First-principles data

We ran ωB97M-V//PBE0-D3(BJ) on the gas-phase reaction VOCl3 + HF → VOFCl2 + HCl (remark: not checked against measurements) and found that its reaction enthalpy at 298 K is -13.9 kJ/mol, its Gibbs energy of reaction at 298 K and 1 bar is -17 kJ/mol, its Gibbs energy of reaction at 500 K and 1 bar is -20 kJ/mol and its Gibbs energy of reaction at 700 K and 1 bar is -22 kJ/mol.
We ran PBE0-D3(BJ) on the gas-phase reaction WHCl5 → WCl4 + HCl (remark: not checked against measurements) and found that its reaction enthalpy at 298 K is -18.8 kJ/mol and its reaction entropy at 298 K and 1 bar is 149 J/(mol K).
When the gas-phase protolysis TiI4 + H2O2 → Ti(OOH)I3 + HI is calculated with PBE0-D3(BJ)//ωB97X-D3(BJ) (remark: the same calculation in ωB97M-V missed its lab check on transition metals' reaction enthalpies), the reaction enthalpy at 298 K is -8.9 kJ/mol.
When the gas-phase reaction MoOF4 + Si(NH2)(OSiH3)3 → Mo(OSi(OSiH3)3)(NH2)F4 (second reactant: a molecular model of an amino group on oxide; surface modeled: silicon oxynitride) is calculated with PBE0-D3(BJ)//ωB97X-D3(BJ) (remark: not checked against measurements), the reaction enthalpy at 298 K is -18.9 kJ/mol.